DFT results

At the rev-vdW-DF2 level, a Zr_Nb center (next to 2 Al and 12 Nb) in orthorhombic Nb₈Al (space group Fmmm, #69) (12.5% Zr substitution) shows a DOS near E_F (about ±0.4 eV) of 1.123 states/eV per atom.
According to PBEsol, the rhombohedral AuAg₄ (101̄1) surface (space group R3̄m, #166) (4.9-Å-thick slab) has a vacuum work function of 4.60 eV.
At the HSE06 level, the orthorhombic Mg₂YAu (001) surface (space group Cmcm, #63) (12.0-Å-thick slab) shows a DOS near E_F (about ±0.2 eV) of 0.551 states/eV per atom.
According to vdW-DF3-opt1, the tetragonal Ca₃Al₂O₆ (101) surface (space group I4/mmm, #139) (7.2-Å-thick slab) has an EA of 2.50 eV.
At the PBEsol level, a neutral W_Rh center (next to 10 Rh and 2 W) in hexagonal WRh₅ (space group P6̄2m, #189) (36-atom supercell) shows a DOS near E_F (about ±0.4 eV) of 0.965 states/eV per atom.
At the HSE06 level, tetragonal K₄Ca₄AsP₃ (space group I4mm, #107) shows a volume per atom of 32.0 A^3/atom.
At the PBEsol level, a neutral Pt_B center in orthorhombic PtNi₂B (space group Cmcm, #63) (24-atom supercell) shows a DOS near E_F (about ±0.4 eV) of 0.922 states/eV per atom.
At the r2SCAN level, a neutral Al_C center in hexagonal Al₂C (space group P6₃/mmc, #194) (54-atom simulation cell, C-rich chemical potentials) shows a ΔE_f of 6.54 eV.
According to mBEEF, a neutral Hᵢ center in hexagonal LiF₂H (space group P6₃/mmc, #194) (32-atom supercell, elemental reference states) has a ΔE_f of 3.18 eV.
According to PBEsol, a Ti_Ga center in tetragonal NiGa₂O₄ (space group I4₁/amd, #141) (substituted fraction x = 1/8) has a DOS near E_F (about ±0.4 eV) of 0.461 states/eV per atom, an electron spin polarization in an energy window around E_F of -99.93 %, a total spin moment m_s of the cell of 7 μ_B and a maximum site-projected spin moment of 1.400 μ_B.
At the SCAN+rVV10 level, a neutral Pt_Sn center in tetragonal Pt₉InSn₂ (space group P4/mmm, #123) (24-atom supercell, elemental reference states) (remark: doubtful: it includes the strain energy of another functional's geometry) shows a ΔE_f of 2.39 eV.
According to r2SCAN, orthorhombic Nb₂CoPtGe₂ (space group Pmc2₁, #26) has a ρ_calc of 10.84 g cm⁻³, an average nearest-neighbor distance of 2.473 Å, a length of lattice vector a of 3.794 Å, a b-axis lattice constant of 7.340 Å, a lattice constant c of 6.438 Å and a mean nearest-neighbour (NN) distance of cobalt for a coordination number of 12 of 2.742 Å.
According to PBEsol, NaLi3Be4Sb4 (space group I4mm) has a B_0 of 42 GPa.
At the r2SCAN level, a neutral v_Cs center in double perovskite Cs₂NaSbCl₆ (30-atom supercell) shows an average outward breathing displacement of the defect's nearest neighbours of 0.073 Å and a largest displacement of a host atom of 0.124 Å.
According to TPSS, orthorhombic IrNi₅ (space group Amm2, #38) has a DOS near E_F (about ±0.4 eV) of 1.567 states/eV per atom, an electron spin polarization in an energy window around E_F of -48.50 % and a maximum site-projected spin moment of 0.775 μ_B.
According to r²SCAN+D3(BJ)-ATM, a neutral Si vacancy in Ca3SiO5 (space group P63mc) (36-atom cell) has a total spin moment m_s of the cell of 4 μ_B and a maximum site-projected spin moment of 0.751 μ_B.
According to LDA, tetragonal Zr₂MoCu (space group P4/mmm, #123) has a DOS near E_F (about ±0.2 eV) of 0.911 states/eV per atom and an average electron speed at the Fermi level of 3.582 10⁵ m/s.
At the HSE06 level, an Ir_Ge center in scheelite-type HfGeO₄ (25% Ir substitution) shows a theoretical maximum bandgap in the neighbourhood of the Fermi energy of 1.909 eV, a theoretical energy of the lowest unoccupied state relative to the highest occupied state of 1.909 eV, a total spin moment m_s of the cell of 1 μ_B and a maximum site-projected spin moment of 0.555 μ_B.
At the PBEsol level, monoclinic Fe₅Co₂Ni₅ (space group C2/m, #12) shows a ρ_calc of 8.901 g cm⁻³, an average nearest-neighbor distance of 2.436 Å, a length of lattice vector a of 10.54 Å, a b-axis lattice constant of 3.545 Å, a lattice constant c of 7.704 Å and a β angle of the conventional unit cell of 116.5 °.
According to rVV10, a sheet of monoclinic Sr₂SnI₆ (space group C2/m, #12) (1 monolayer) has a theoretical energy band gap of 2.54 eV.
According to HSE12s, Nb3VB4 (space group Pc) has a DOS near E_F (about ±0.4 eV) of 0.247 states/eV per atom.
According to optB88-vdW, tetragonal NbRu₃Ge₂ (space group P4/mmm, #123) has a DOS near E_F (about ±0.2 eV) of 0.572 states/eV per atom.
At the N12 level, the tetragonal VWPd₄ (110) surface (space group P4/mmm, #123) (7.7-Å-thick slab) shows a vacuum work function of 4.30 eV.
According to HSE06, triclinic Y₄Zr₃O₁₂ (space group P1̄, #2) has a theoretical energy band gap of 5.77 eV.
According to HSE06, a Mg_Al center in Ta₃AlC₂ MAX phase (12.5% Mg substitution) has a DOS near E_F (about ±0.4 eV) of 0.192 states/eV per atom.
At the vdW-DF3-opt2 level, the tetragonal BaRh₂Zn₂ (100) surface (space group I4/mmm, #139) (6.7-Å-thick slab) shows a vacuum work function of 3.87 eV.
According to TM, the orthorhombic Ag₂GeSTe₂ (010) surface (space group Cmc2₁, #36) (3.6-Å-thick slab) (remark: doubtful: it includes the strain energy of another functional's geometry) has a surface energy of 0.26 J/m².
According to rVV10, a Cr_Mo center (next to 6 Se) in trigonal NbMo₃Se₄Te₄ (space group P3m1, #156) (substituted fraction x = 1/9) has a DOS near E_F (about ±0.4 eV) of 0.392 states/eV per atom and a maximum site-projected spin moment of 1.290 μ_B.
According to PBEsol, cubic VRuCoGa (space group F4̄3m, #216) has a ΔH_f of -0.34 eV per atom.
At the PBEsol level, Pt substituting for Ir in CrIr3 (space group Pm-3m) (1 in 24) shows a DOS near E_F (about ±0.4 eV) of 0.755 states/eV per atom, an electron spin polarization in an energy window around E_F of 37.59 %, a total spin moment m_s of the cell of 10.14 μ_B and a maximum site-projected spin moment of 1.743 μ_B.
At the HSE06 level, a (110) film of IrCu (about 8 Å thick ({110} on the underlying tetragonal axes), with Ag for the outermost Cu) shows a DOS near E_F (about ±0.2 eV) of 0.611 states/eV per atom.
According to PBEsol, a neutral Oᵢ center in orthorhombic NaNpCO₅ (space group Pmn2₁, #31) (32-atom supercell) has a largest displacement of a host atom of 2.591 Å.